Simulation summary

gaseous IrBr(CO)2⁺, doublet, cation of: bromodicarbonyliridium
functional: ωB97X-D3(BJ)
interatomic distance d(Ir-Br): 2.303 Å
shortest centre–ligand Ir–C bond distance: 1.844 Å
longest Ir–C distance from the central atom to a ligand: 1.958 Å
smallest Br–Ir–C valence angle: 102 degrees
maximum Br–Ir–C valence angle: 154 degrees
angle C-Ir-C: 90 degrees

gaseous IrBr2
functional: PBE0-D3(BJ)
remark: spin-orbit coupling is treated only roughly
r(Ir-Br) between the central atom and the ligand: 2.308 Å
IAO net atomic charge on the central iridium atom: 0.59 e
net atomic charge of the central iridium atom by Bader partitioning: 0.60 e